Computed values

formula  space group  system  functional  remark  result
the aqueous cleavage of the Si-N bond of Si(NH2)2(OH)-NHSiH3 (a cluster model of silicon nitride) by water (helped by H3PO4)  -  3 further explicit waters, etchant at 1 mol/L, associative path  ωB97M-V/C-PCM//B3LYP-D4  this method missed its lab check  ΔG(separated reactants → reactant complex) at 25 °C -1.6 kJ mol⁻¹; free-energy difference at 25 °C (first intermediate, an adduct, minus separated reactants) -36.4 kJ mol⁻¹; ΔG(TS2, 2 H transfers) vs. separated reactants at 25 °C -16.0 kJ mol⁻¹; free energy of intermediate 2 (an adduct) with respect to the isolated reactants at 25 °C -49.8 kJ mol⁻¹; free energy of the Si–O bond-forming transition state TS3 relative to the isolated reactants at 25 °C -18.3 kJ mol⁻¹; Gibbs free energy of the third intermediate (adduct) relative to the separated reactants at 25 °C -28.7 kJ mol⁻¹
clean Co(0001)  -  surface Co atom (bonded to H and 9 Co, and to Si of the adsorbate; 0.1 Å above the adsorbate-free surface's top heavy atom) beside reacted SiHCl3 (split into Cl2Si (on Co), H (on Co) and Cl (on Co)), coverage 1.19 per nm²  r2SCAN ΔSCF on r2SCAN+rVV10 geometries  its lab check passed, but had no case like this; its calibration, in a metal, may not carry over; other products may be lower; about the mean of a spin-split line  Co 2p3/2 BE (vs. E_F, one-point calibration to experiment) 778.35 eV
the aqueous conversion of [Pb(HO2)(OH)(H2O)2] (distorted seesaw, singlet, ligand bound by 1 O, protonated at O) to [Pb(H2O2)(OH)2] (trigonal pyramidal, singlet, ligand bound by 1 OH, protonated at O and coordinated O)  -  balanced by liquid water; ligand, in any protonation state: peroxide  PBE0-D3(BJ)/SMD//B3LYP-D4 with no outer waters  not checked against measurements  standard Gibbs energy difference (products − reactants) at 25 °C -2.4 kJ mol⁻¹
α-GeSe  Pnma  As on Se's site  r2SCAN+rVV10  -  nearest-neighbor As-Ge distance (charge state 0) 2.49 angstrom; As off-site displacement, q = 0 0.13 angstrom; nearest-neighbor As-Ge distance (charge state -1) 2.49 angstrom; As off-site displacement, q = -1 0.17 angstrom
Pd/W(110), single adatom at a close-packed step  -  -  transition-state theory on r2SCAN+rVV10  this method missed its lab check on barriers; the slab's magnetism may be an artefact  terrace diffusion hop rate per path at 25 °C 1600 s⁻¹; terrace diffusion hop rate per path at 100 °C 97000 s⁻¹; terrace diffusion hop rate per path at 250 °C 1e+07 s⁻¹; terrace diffusion hop rate per path at 400 °C 1.4e+08 s⁻¹
bare Ru(0001)  -  reaction Ru(C6H6)(chd) → Ru(chd)* + C6H6* (Ru(C6H6)(chd) = (benzene)(1,3-cyclohexadiene)ruthenium) at a full inhibitor layer of aniline (bound by aniline → C6H6N* + ½ H2; 1.9 per nm²), 1.57 nm² cell  optB88-vdW//r2SCAN+rVV10  not checked against measurements; a spectator ligand has slipped on or left its metal; the inhibitors move aside, over an unknown barrier  energy change of reaction from isolated reactants to adsorbed products -1.01 eV
tungsten silicide  -  step edge parallel to [3-31] between (110) terraces, C11b structure, unreconstructed, one layer high, from the vicinal (4 3 -3) surface with terraces 7.9 Å wide  PBEsol  -  E_step(unrelaxed) − E_step(relaxed) per step period 282 meV; number of extra broken bonds per step period relative to the terraces (3.13 Å cutoff) 6; repeat distance along the step 7.84 angstrom; ledge height 2.27 angstrom
a free-standing (011) film of 8 cation layers cut from monoclinic (P21/c) HfO2  -  with 3 × (O added as a peroxide) on each face per 37 Å² cell  one-shot HSE06 on r2SCAN+rVV10 orbitals and geometries  not checked against measurements; the k-mesh can miss a band edge  ionization potential (IP) at the face with the higher vacuum level 8.18 eV; ionization potential (IP) at the face with the lower vacuum level 6.95 eV; χ (face with higher E_vac) 3.81 eV; electron affinity relative to the lower of the film's two vacuum levels 2.57 eV; theoretical VBM–CBM gap (counting any surface states) 4.4 eV
the gas-phase dissociative electron attachment e⁻ + GaH3(NH3) → GaH3⁻ + NH3  -  -  r2SCAN-D4//ωB97X-D3(BJ)  not checked against measurements  0 K thermochemical threshold energy 0.43 eV
a-InGaZnO (In:Ga:Zn = 2:2:1)  -  In atom (neighbours O at 2.01, 2.07, 2.12, 2.19 and 2.32 Å; nearest metal In at 3.19 Å), defect-free, quenched sample 7  LAK ΔSCF on r2SCAN geometries  not checked against measurements; a learned potential made the glass  In 3d BE shift vs. mean In BE of the defect-free film 0.18 eV
a-InGaZnO (In:Ga:Zn = 5:1:3)  -  random O atom, defect-free  LAK with a full core hole on r2SCAN geometries  such values missed their lab check; a learned potential made the glass  highest of 32 site-resolved oxygen K-edge absorption centroids (taken from 528 to 548 eV, spectra broadened by 1 eV and calibrated to the experimental ZnO peak) 538.84 eV; 1-sigma spread of the intensity-weighted mean energy of the O K-edge absorption over 32 sites 0.23 eV; O K-edge XAS centroid (528–548 eV, 1 eV broadening, calibrated to the measured ZnO peak), averaged over the 3 sites bonded to 2 In and 1 Ga 538.45 eV; O K-edge XAS centroid (528–548 eV, 1 eV broadening, calibrated to the measured ZnO peak, averaged over the 3 O sites bonded to 2 In, 1 Ga and 1 Zn) 538.35 eV; O K-edge XAS centroid (528–548 eV, 1 eV broadening, calibrated to the measured ZnO peak), averaged over the 3 sites bonded to 2 In and 1 Zn 538.22 eV; O K-edge XAS centroid (528–548 eV, 1 eV broadening, calibrated to the measured ZnO peak), averaged over the 7 sites bonded to 2 In and 2 Zn 538.40 eV
amorphous gallium-zinc oxide (5:1 Ga:Zn)  -  Ga atom (bonded to 5 O; 3.34 Å from the defect) at an O vacancy holding one H (charge +1; as H on metal; the missing O was bonded to 3 Ga; nearest metals Ga at 1.8 Å, Ga at 2.2 Å, Ga at 2.4 Å, Ga at 3.3 Å and Ga at 3.5 Å)  LAK on r2SCAN geometries  such values missed their lab check; a learned potential made the glass; the sign means little, as η is near 1  NQCC C_Q for Ga-71 9.0 MHz
Cu_5 on clean GaAs(110)  -  unreacted with the surface  PBEsol  the same calculation in r2SCAN+rVV10 missed its lab check; may include a change of the surface itself; an atom lies within the surface; the flat form isn't level  energy of the heaped or upright form less the flat-lying form -0.35 eV
the gas-phase dissociative ionization e⁻ + GeMe(OH) → GeMe + OH⁺ + 2 e⁻  -  -  ωB97M-V//ωB97X-D3(BJ)  not checked against measurements  0 K thermochemical threshold energy 17.35 eV
SiHCH3 adsorbate on Ru/Si-terminated RuSi(110) in the CsCl structure  -  -  optB88-vdW//rev-vdW-DF2  the same calculation in rev-vdW-DF2 missed its lab check  formation energy relative to CH4(g), SiH4(g) and H2(g) -0.53 eV
metallic rhodium  -  V_Rh-mediated Pt_Rh diffusion, path: the lowest for long-range travel  r2SCAN  -  migration energy barrier 1.89 eV